Simulation summary

According to DFT (r2SCAN), KLiBe2Sb2 in P-3m1 has a ΔHf of -0.32 eV atom⁻¹.

According to DFT (r2SCAN), ordered Al3Mo0.5W0.5Co2 in I4/mmm, No. 139 has a ΔHf of -0.36 eV atom⁻¹.